Simulation summary

When Ta2SSe3 (Pm, monoclinic) is calculated with PBE+D3(BJ), the theoretical band gap is 0.00 eV.